First-principles data

DD-RSH-CAM run on zinc-blende indium(III) arsenide in F-43m, palladium interstitial (Pd_i) (remark: a lower state may be missing; a further charge may be stable; a charge may not be stable; this method missed its lab check) finished: most positive thermodynamically stable charge state = 1 e, lowest charge state that is stable = 0.00 e
HSE06 hybrid DFT run on rhombohedral germanium monotelluride, boron substituting for germanium (BGe) (remark: this method missed its lab check) finished: most positive thermodynamically stable charge state = 1 e
DD-RSH-CAM run on α-bismuth(III) telluride, boron interstitial (B_i) (remark: a lower state may be missing; this method missed its lab check) finished: most positive thermodynamically stable charge state = 3 e, lowest charge state that is stable = 0.00 e
r2SCAN+rVV10 with HSE06 band edges run on 2H-molybdenum disulphide, potassium interstitial (K_i) (remark: a lower state may be missing) finished: most positive thermodynamically stable charge state = 1 e, lowest charge state that is stable = 0.00 e
DD-RSH-CAM run on rhombohedral LN in R3c, phosphorus substituting for oxygen (PO) (remark: a further charge may be stable; this method missed its lab check) finished: most positive thermodynamically stable charge state = 5 e, lowest charge state that is stable = -1 e
HSE06 hybrid DFT run on zinc-blende Ge0.5Si0.5, copper substituting for germanium (CuGe) (remark: a further charge may be stable; this method missed its lab check) finished: most positive thermodynamically stable charge state = 0.00 e, lowest charge state that is stable = -2 e
HSE06 hybrid DFT run on hafnia (HfO2) in Pca21, hydrogen substituting for oxygen (HO), Wyckoff 4a site, coordinated by 4 Hf and 3 O, mean neighbour distance 2.33 Å (remark: the carriers may be the host's own; a further charge may be stable; this method missed its lab check) finished: most positive thermodynamically stable charge state = 1 e, lowest charge state that is stable = -1 e
r2SCAN with HSE06 band edges run on zinc-blende AlAs in F-43m, Ru on Al's site finished: most positive thermodynamically stable charge state = 1 e, lowest charge state that is stable = -1 e
r2SCAN+rVV10 with HSE06 band edges run on zinc-blende indium(III) antimonide, chlorine interstitial (Cl_i) (remark: a lower state may be missing; this method missed its lab check) finished: most positive thermodynamically stable charge state = 1 e, lowest charge state that is stable = 0.00 e
r2SCAN with HSE06 band edges run on cubic gallium(III) phosphide, nickel interstitial (Ni_i) (remark: a lower state may be missing) finished: most positive thermodynamically stable charge state = 1 e, lowest charge state that is stable = 0.00 e
DD-RSH-CAM run on B-Nb2O5 in C2/c, interstitial B (remark: a lower state may be missing; a further charge may be stable; this method missed its lab check) finished: most positive thermodynamically stable charge state = 3 e, lowest charge state that is stable = 0.00 e
DD-RSH-CAM run on wurtzite zinc(II) oxide in P63mc, erbium substituting for zinc (ErZn) (remark: a further charge may be stable; this method missed its lab check) finished: most positive thermodynamically stable charge state = 1 e, lowest charge state that is stable = 0.00 e
dielectric-dependent range-separated hybrid r2SCAN run on Ta adatom on free-standing monolayer 2H-WSe2 finished: maximum stable defect charge q_max = 1 e, stable charge state, min. = -1 e
DD-RSH-CAM run on β-silicon nitride, scandium substituting for silicon (ScSi) (remark: a lower state may be missing; the carriers may be the host's own; a charge may not be stable; a further charge may be stable; this method missed its lab check) finished: most positive thermodynamically stable charge state = 1 e, lowest charge state that is stable = -3 e
r2SCAN with HSE06 band edges run on sinoite (disilicon dinitride oxide), fluorine substituting for oxygen (FO) (remark: the carriers may be the host's own; a further charge may be stable; this method missed its lab check) finished: most positive thermodynamically stable charge state = 1 e, lowest charge state that is stable = -1 e
DD-RSH-CAM run on α-quartz germania, tungsten substituting for germanium (WGe) (remark: a further charge may be stable) finished: most positive thermodynamically stable charge state = 2 e, lowest charge state that is stable = 0.00 e
DD-RSH-CAM run on diamond-cubic Ge in Fd-3m, S on Ge's site (remark: a charge may not be stable; a further charge may be stable; this method missed its lab check) finished: most positive thermodynamically stable charge state = 2 e, lowest charge state that is stable = -2 e
r2SCAN with HSE06 band edges run on ordered Hf0.5Zr0.5O2 in P-1, copper interstitial (Cu_i), ordered alloy (remark: a further charge may be stable; a lower state may be missing) finished: most positive thermodynamically stable charge state = 3 e, lowest charge state that is stable = -1 e
DD-RSH-CAM run on rhombohedral indium monoselenide, carbon interstitial (C_i) (remark: a further charge may be stable; a lower state may be missing; a charge may not be stable; this method missed its lab check) finished: most positive thermodynamically stable charge state = 1 e, lowest charge state that is stable = 0.00 e
HSE06 hybrid DFT run on a vacancy of Mo in free-standing monolayer 2H-MoSe2 finished: maximum stable defect charge q_max = 1 e, stable charge state, min. = -1 e
DD-RSH-CAM run on 3C-silicon carbide, nickel interstitial (Ni_i) (remark: a lower state may be missing; a further charge may be stable; this method missed its lab check) finished: most positive thermodynamically stable charge state = 2 e, lowest charge state that is stable = 0.00 e
HSE06 hybrid DFT run on Se-site Au in free-standing 1T-PtSe2 single layer finished: maximum stable defect charge q_max = 1 e, stable charge state, min. = -1 e
HSE06 hybrid DFT run on zinc-blende gallium antimonide in F-43m, hydrogen interstitial (H_i) finished: most positive thermodynamically stable charge state = 1 e, lowest charge state that is stable = -1 e
HSE06 hybrid DFT run on low quartz (silicon dioxide), copper substituting for silicon (CuSi) (remark: the carriers may be the host's own; a charge may not be stable; this method missed its lab check) finished: most positive thermodynamically stable charge state = 1 e